Calculated properties

ordered Sn0.125Si0.375Ge0.5 (P3m1), Sb_Sn, 1 in 4 by DFT (PBEsol) → density of states within about 0.4 eV of the Fermi energy 0.144 states/eV per atom
Ga2NAs (P3m1), neutral Vac_Ga (3-fold site), 36-atom cell by r2SCAN meta-GGA → density of states within about 0.4 eV of the Fermi energy 0.147 states/eV per atom
V6GaSi (Pm-3), Cu_Ga, 1 in 4 by DFT (PBEsol) → density of states within about 0.4 eV of the Fermi energy 1.309 states/eV per atom
CoCu5 (R-3m), neutral Cu-on-Co antisite, 24-atom cell by DFT (PBEsol) → density of states within about 0.4 eV of the Fermi energy 0.682 states/eV per atom, DOS spin polarization near EF -50.42 %, net spin magnetic moment per cell 4.601 μB, largest local magnetic moment (spin contribution) 1.406 μB
TlTi5Se8 (C2/m), neutral Tl interstitial, 28-atom cell by DFT (PBE) → density of states within about 0.4 eV of the Fermi energy 0.669 states/eV per atom
ordered Hf0.6Zr0.4N (R-3m) by optB88-vdW → density of states within about 0.4 eV of the Fermi energy 0.320 states/eV per atom
Ga5N2P2As (R3m), neutral H interstitial, 40-atom cell by DFT-LDA → density of states within about 0.4 eV of the Fermi energy 0.095 states/eV per atom
Ni3PdSi4 (Pm), In_Si (site 4 of 4), 12.5% In by DFT (PBE) → density of states within about 0.4 eV of the Fermi energy 0.308 states/eV per atom